Q: What does vdW-DF give for V₄Pd(010) [Fmmm, No. 69] (4.2-Å-thick slab)?
A: The density of states within about 0.2 eV of the Fermi energy is 1.153 states/eV per atom.

Q: What does r2SCAN give for Cl substituting for S (next to 1 Ag, 1 Sc and 2 Sn) in ScAgSnS4 [Imma] (1 in 16)?
A: The substitutional energy is -0.54 eV.

Q: What does PBEsol give for neutral H in an interstitial position (Hᵢ) in SrRhF₆ [R3̄m, No. 166] (24-atom supercell, referenced to the pure elements)?
A: The formation energy is -0.58 eV.

Task: estimate the AM05 result for neutral interstitial Ti (Tiᵢ) in HfTiAsP [P6₃mc, No. 186] (32-atom supercell, referenced to the pure elements) (remark: doubtful: it includes the strain energy of another functional's geometry).
Answer: formation energy 1.46 eV

Q: What does r2SCAN give for a neutral Y monovacancy (V_Y) in Y₂Co₁₇ [R3̄m, No. 166] (cell size N_atoms = 38)?
A: The density of states within about 0.4 eV of the Fermi energy is 0.882 states/eV per atom, the electron spin polarization in an energy window around E_F is -67.49 %, the total spin moment per cell is 59.21 μ_B and the largest local spin magnetic moment μ_spin is 2.030 μ_B.

Task: estimate the HSE06 result for Pb incorporated on the Si sublattice (Pb_Si) in Ni₃Si [Pm3̄m, No. 221] (1 of 8 replaced).
Answer: substitutional energy 2.76 eV

Task: estimate the PBEsol result for Pb₃S₂Se(010) [P2₁/m, No. 11] (12.0-Å-thick slab).
Answer: surface formation energy 0.20 J/m2

Q: What does r2SCAN give for Ag incorporated on the Cu sublattice (Ag_Cu) in CuNO₃ [R3̄c, No. 167] (1 of 8 replaced)?
A: The substitutional energy is 0.25 eV.

Task: estimate the HSE12s result for the (10-11) surface of Au2Ni3Sn2 [R-3m] (11.0 Å film) (remark: doubtful: it includes the strain energy of another functional's geometry).
Answer: surface formation energy 1.37 J/m2

Task: estimate the r²SCAN+D3(BJ) result for AsSeCl [P3m1, No. 156].
Answer: electron effective mass m* 0.30 m0

Q: What does r²SCAN+D3(BJ) give for Al substituting for Pd in pyrite-type PdN2 [Pa-3] (1 in 16) (remark: doubtful)?
A: The substitutional energy is -1.80 eV.

Task: estimate the PBEsol result for CoV(101̄0) [P6₃/mmc, No. 194] (4.1-Å-thick slab).
Answer: net spin moment 0.07 μB/atom

Task: estimate the PET-OMat-S (machine-learned potential) result for MoCo3Si2Ge2 [P1].
Answer: isotropic aggregate V_S 3.104 km/s and Θ_D (elastic) 440.9 K

Task: estimate the HSE06 result for the (100) surface of SrMnSb2 [P4/nmm] (6.5 Å film) (remark: not the ground state).
Answer: net spin moment 0.84 μB/atom

Q: What does r²SCAN+rVV10 give for Nb₈Mn(100) [I4/mmm, No. 139] (9.7-Å-thick slab)?
A: The surface formation energy is 2.73 J/m2.

Q: What does HSE06 give for MnSn₄Te₅(110) [I4, No. 79] (20.7-Å-thick slab) (remark: not the ground state)?
A: The largest local spin magnetic moment μ_spin is 4.512 μ_B.